Computed values

With r2SCAN, we obtain for Be6BN4 (R3m) a ρ of 2.70 g/cm3, an E_hull (compound itself excluded from the hull) of 151 meV atom⁻¹ and a cohesive energy per atom of 5.34 eV per atom.
With r2SCAN, we obtain for Sc3CuZn2N (P4/nmm) a ρ of 5.28 g/cm3, an E_hull (compound itself excluded from the hull) of 123 meV atom⁻¹, a cohesive energy per atom of 4.15 eV per atom and a density of states at the Fermi level of 0.48 per eV per atom.
Calculations on Be3N2 (Pn-3m) with r2SCAN yield a ρ of 2.74 g/cm3 and a cohesive energy per atom of 5.09 eV per atom. Experiment gives Be3N2 (Ia-3) a density of 2.71 g/cm³ (printed as specific gravity).
With r²SCAN+rVV10, we obtain for Y2C3I (C2/m) (spin polarisation off) a ρ of 4.15 g/cm3, a cohesive energy per atom of 6.04 eV per atom and a density of states at the Fermi level of 0.233 per eV per atom.
With r²SCAN+rVV10, we obtain for HgZn4BeTe6 (Cm) a ρ of 6.10 g/cm3, an E_hull (compound itself excluded from the hull) of 18 meV atom⁻¹ and a cohesive energy per atom of 2.64 eV per atom.
With r2SCAN, we obtain for Li4BaSrCaSi2N6 (P1) a ρ of 3.65 g/cm3, an E_hull (compound itself excluded from the hull) of 57 meV atom⁻¹ and a cohesive energy per atom of 4.37 eV per atom.
Calculations on LaAuO (P4/nmm) with r2SCAN yield a ρ of 9.42 g/cm3 and a cohesive energy per atom of 5.80 eV per atom.
Calculations on Hg3Te2Br2 (I213) with r²SCAN+rVV10 yield a ρ of 7.70 g/cm3, an E_hull (compound itself excluded from the hull) of -57 meV atom⁻¹ and a cohesive energy per atom of 1.87 eV per atom. When Hg3Te2Br2 (I213) is measured, the density is 7.59 g/cm³ (cubic, calculated from X-ray cell).
With r2SCAN, we obtain for TaMoC (C2/m) a ρ of 12.16 g/cm3, an E_hull (compound itself excluded from the hull) of 54 meV atom⁻¹, a cohesive energy per atom of 7.48 eV per atom and a density of states at the Fermi level of 0.37 per eV per atom.
With r2SCAN, we obtain for Y5In4 (Pnma) a ρ of 5.80 g/cm3, an E_hull (compound itself excluded from the hull) of 8 meV atom⁻¹, a cohesive energy per atom of 3.95 eV per atom and a density of states at the Fermi level of 0.79 per eV per atom.
Calculations on W2B2C (P63/mmc) with r2SCAN yield a ρ of 13.49 g/cm3, an E_hull (compound itself excluded from the hull) of 14 meV atom⁻¹, a cohesive energy per atom of 7.48 eV per atom and a density of states at the Fermi level of 0.09 per eV per atom.
With r²SCAN+rVV10, we obtain for β-manganese selenide a ρ of 4.54 g/cm3, an E_hull (compound itself excluded from the hull) of 23 meV atom⁻¹ and a cohesive energy per atom of 3.99 eV per atom. In experiments on MnSe (Fm-3m), the density is 5.45 g/cm³ and the cohesive energy is 680 kJ/mol, or 3.52 eV per atom (heats of formation).